When a neutral Te monovacancy in TiTe₂ (R3̄m, rhombohedral) (supercell size: 36 atoms) is calculated with optPBE-vdW, the near-Fermi-level density of states (DOS, window half-width ≈ 0.4 eV) is 0.565 states/eV per atom.
When substitutional Cu on the Fe site (site 2 of 2) in Mn₃Fe₄ (R3, rhombohedral) (1 of 20 replaced) is calculated with r2SCAN+rVV10, the near-Fermi-level density of states (DOS, window half-width ≈ 0.4 eV) is 0.713 states/eV per atom, the spin polarization near EF is -60.98 %, the net μ_spin per cell is 106.8 μB and the max. atomic spin moment ms is 3.702 μB.
When Ti2In2AgAl3 (Pmmm) is calculated with GGA-PBEsol, the near-Fermi-level density of states (DOS, window half-width ≈ 0.4 eV) is 0.423 states/eV per atom and the ΔE_mix vs. Pmmm Ti₂Ag₃Al₃ and Pmmm Ti₂In₃Al₃ is -82.41 meV/atom.
We ran r2SCAN+SOC on Co substituting for Ni in Ru3NiAl4 (Pmmm) (1 in 4) and found that its near-Fermi-level density of states (DOS, window half-width ≈ 0.4 eV) is 0.591 states/eV per atom.